tetragonal Ga4SiGeTe2 in I-4 was studied in DFT (PBEsol), where its formation enthalpy equals -0.14 eV/atom.
Al5Ga in Cmmm was studied in DFT (PBEsol), where its formation enthalpy equals 0.01 eV/atom.
tetragonal PdPtFeTa in I-4m2 was studied in DFT-LDA, where its formation enthalpy equals -0.39 eV/atom.
tetragonal Zn2AuTi in P4/mmm was studied in RPA@r²SCAN, where its formation enthalpy equals -0.23 eV/atom.
Within HSE06 hybrid DFT, monoclinic In4Au4Sc2YLa in C2/m is found to have a formation enthalpy of -0.73 eV/atom.
rhombohedral Mo4RuNb2 in R3m was studied in SevenNet-l3i5 (machine-learned potential), where its formation enthalpy equals -0.10 eV/atom.
rhombohedral Bi2Ag3K3 in R-3m was studied in DFT-LDA, where its formation enthalpy equals -0.26 eV/atom.
Within BEEF-vdW, orthorhombic SnSbSe in Pmn2_1 is found to have a formation enthalpy of -0.09 eV/atom.
Within DFT-LDA, monoclinic Al4RhIr in C2/m (remark: doubtful: it includes the strain energy of another functional's geometry) is found to have a formation enthalpy of -0.77 eV/atom.
Within MACE-MPA-0 (machine-learned potential), orthorhombic NiPtMo2 in Cmmm is found to have a formation enthalpy of -0.12 eV/atom.
Within HSE06 hybrid DFT, tetragonal AlGa4N5 in I-4 (remark: doubtful: it includes the strain energy of another functional's geometry) is found to have a formation enthalpy of -0.74 eV/atom.
Within DFT (PBEsol), Hf2TiNbN in P4/mmm is found to have a formation enthalpy of -0.77 eV/atom.